compound, space group, system, theory, remark, axial hyperfine parameter b of copper-63 (A∥ = a_iso + 2b) [MHz]
cubic yttrium sesquioxide, Ia-3, "copper-for-yttrium substitution (CuY), charge -1, spin 1/2, on the Y site with 6 O at a mean 2.28 Å, about C1 symmetry, nucleus: Cu with 4 O at 1.96 to 2.13 Å, part of the defect and with the most spin", DD-PBE0 on HSE06 geometries, "transition-metal guests' couplings missed their lab check; the orbital term is left out, and may be large", -280
monoclinic hafnium(IV) oxide, P2_1/c, "silicon–copper defect pair (Si_Hf–Cu_i), charge 0, spin 1/2, about C1 symmetry, nucleus: Cu with 5 O at 2.02 to 2.23 Å, 1 Si at 2.16 Å and 2 Hf at 2.71 to 2.81 Å, part of the defect and with the most spin", r2SCAN on HSE06 geometries, "transition-metal guests' couplings missed their lab check; the orbital term is left out, and may be large", 161